Simulation summary

compound; symmetry; method; remark; formation energy [eV/atom]
MoIr2Al; P4/mmm; MS-PBEl; doubtful: it includes the strain energy of another functional's geometry; -0.7
trigonal Ba₃RuFe₂O₉; P3̄m1, #164; r²SCAN+rVV10; -; -2.3